DFT results

## Be$_{2}$O(CN$_{2}$) [P$\bar{4}$m2]
r²SCAN results
G: 49 GPa
E: 134 GPa